Within DFT-PBEsol, a Bi_Sn center (next to 1 Ge and 3 Si) in GeSiSn₂ [R3m] (1 out of 14) is found to have a computed energy separation between the highest filled and lowest empty states of 0.000 eV. Within DFT (LDA), a neutral Pd interstitial in Sr2PdO3 [Immm] (30-atom cell) is found to have a computed energy separation between the highest filled and lowest empty states of 0.026 eV.